Simulation summary

## Ga₁₀ZnPdTi₄(2 2 1) in P4/mmm
DFT (r2SCAN) results
non-dissociative H₂ adsorption energy with the r2SCAN functional: -0.44 eV

## V₂LaSr₅O₇N₃(1 0 1) in P1̄
DFT (r2SCAN) results
non-dissociative H₂ adsorption energy with the r2SCAN functional: -0.14 eV

## Be27S26 in F-43m, (110) surface
DFT (r2SCAN) results
non-dissociative H₂ adsorption energy with the r2SCAN functional: -0.06 eV

## TiSi₂(1 1 0) in I4/mmm
DFT (r2SCAN) results
non-dissociative H₂ adsorption energy with the r2SCAN functional: -0.40 eV

## Sn₃NiAs₄(1 1 2) in I4̄2m
DFT (r2SCAN) results
non-dissociative H₂ adsorption energy with the r2SCAN functional: -0.13 eV

## Mg₃Nd₆O₂N₂Se₆F₂(1 2̄ 2) in P1̄
DFT (r2SCAN) results
non-dissociative H₂ adsorption energy with the r2SCAN functional: -0.15 eV

## Y11HfGe6Se6 in C2, (010) surface
DFT (r2SCAN) results
non-dissociative H₂ adsorption energy with the r2SCAN functional: -0.21 eV

## Bi₃Pt₂La₅Sb₂(011̄4) in P3̄m1
DFT (r2SCAN) results
non-dissociative H₂ adsorption energy with the r2SCAN functional: -0.12 eV

## W₂CuLa₆O₁₃Cl₅(1 1̄ 0) in P1̄
DFT (r2SCAN) results
non-dissociative H₂ adsorption energy with the r2SCAN functional: -0.13 eV

## SnNiCu₂(1 1 0) in F4̄3m
DFT (r2SCAN) results
non-dissociative H₂ adsorption energy with the r2SCAN functional: -0.20 eV

## NaScSiO4 in Pnma, (010) surface
DFT (r2SCAN) results
non-dissociative H₂ adsorption energy with the r2SCAN functional: -0.15 eV

## V₅Cr₂Al₄GaO₁₈(0 0 1) in P1̄
DFT (r2SCAN) results
non-dissociative H₂ adsorption energy with the r2SCAN functional: -0.30 eV

## SnCaRb₂O₄(1 0 0) in I4̄
DFT (r2SCAN) results
non-dissociative H₂ adsorption energy with the r2SCAN functional: -0.11 eV

## C40 Sn₂Hf(112̄1)
DFT (r2SCAN) results
non-dissociative H₂ adsorption energy with the r2SCAN functional: -0.43 eV

## double perovskite TaYSr₂O₆(1 0 0)
DFT (r2SCAN) results
non-dissociative H₂ adsorption energy with the r2SCAN functional: -0.15 eV

## MnMgTeO₆(0001) in P312
DFT (r2SCAN) results
non-dissociative H₂ adsorption energy with the r2SCAN functional: -0.18 eV

## ReSrO₄(0 1 0) in Ama2
DFT (r2SCAN) results
non-dissociative H₂ adsorption energy with the r2SCAN functional: -0.07 eV

## Cd₈K₁₆OTe₁₅(0 1 0) in Pmn2₁
DFT (r2SCAN) results
non-dissociative H₂ adsorption energy with the r2SCAN functional: -0.12 eV

## Ni₃CoGe₄(0 1 1) in Pm
DFT (r2SCAN) results
non-dissociative H₂ adsorption energy with the r2SCAN functional: -0.33 eV

## Y4Ga2O9 in P21/c, (10-1) surface
DFT (r2SCAN) results
non-dissociative H₂ adsorption energy with the r2SCAN functional: -0.17 eV

## cubic La2O3 in Ia-3, (111) surface
DFT (r2SCAN) results
non-dissociative H₂ adsorption energy with the r2SCAN functional: -0.10 eV

## Ru₂ZrSi₂(0 0 1) in I4/mmm
DFT (r2SCAN) results
non-dissociative H₂ adsorption energy with the r2SCAN functional: -0.28 eV

## NbRhO₄(0 0 1) in Pbcn
DFT (r2SCAN) results
non-dissociative H₂ adsorption energy with the r2SCAN functional: -0.81 eV

## chalcopyrite AlCuS₂(1 1 0) in I4̄2d
DFT (r2SCAN) results
non-dissociative H₂ adsorption energy with the r2SCAN functional: -0.08 eV

## Cu2HgGeSe3S in Cm, (010) surface
DFT (r2SCAN) results
non-dissociative H₂ adsorption energy with the r2SCAN functional: -0.05 eV

## post-perovskite IrCaO₃(1 3 0)
DFT (r2SCAN) results
non-dissociative H₂ adsorption energy with the r2SCAN functional: -0.66 eV

## GaNbHf₃Ge₇(0 0 1) in Imm2
DFT (r2SCAN) results
non-dissociative H₂ adsorption energy with the r2SCAN functional: -0.06 eV

## Ag3CrF6 in P21/c, (011) surface
DFT (r2SCAN) results
non-dissociative H₂ adsorption energy with the r2SCAN functional: -0.42 eV

## Ga₄ZnCo₂Ge(1 1 1) in P1̄
DFT (r2SCAN) results
non-dissociative H₂ adsorption energy with the r2SCAN functional: -0.55 eV

## Y6GeTe5 in P-3m1, (01-14) surface
DFT (r2SCAN) results
non-dissociative H₂ adsorption energy with the r2SCAN functional: -0.19 eV

## marcasite-type RuAs₂(1 0 1) in Pnnm
DFT (r2SCAN) results
non-dissociative H₂ adsorption energy with the r2SCAN functional: -0.61 eV

## Ir₂SiO₆(0 1 0) in Cmmm
DFT (r2SCAN) results
non-dissociative H₂ adsorption energy with the r2SCAN functional: -0.11 eV